r2SCAN meta-GGA gives Y6O5F8 in C222, no. 21 an E_above_hull of 77 meV atom⁻¹, a cohesive energy of 6.62 eV/atom and a density of 4.94 g/cc. r2SCAN meta-GGA predicts that Rb2Zn3S4 in Ibam has a bulk elastic modulus of 33 GPa. r2SCAN meta-GGA gives Ti2TaZnC in P4/mmm a titanium 3d occupation number per atom of 2.9, an occupied Ti 3d band centre relative to EF of -2.11 eV, a tantalum 5d occupation number per atom of 4.2, an occupied Ta 5d band centre relative to EF of -2.60 eV, a zinc 3d occupation number per atom of 9.9 and an occupied Zn 3d band centre relative to EF of -7.10 eV. r2SCAN meta-GGA gives Hf3Ga3Al2 in Cmcm, no. 63 a ΔEf of -0.52 eV/atom.